First-principles data

| Crystal | Space group | Functional | Calculated E_g [eV] |
|---|---|---|---|
| Sc₄MoWN₈ | F222, orthorhombic | PBEsol | 0.5 |